compound & symmetry & case & method & remark & ionisation energy [eV] \\
\hline
CoTeO3 & Pnma & (100) surface, 12.0 Å film & DFT-PBEsol & not the ground state & 5.34 \\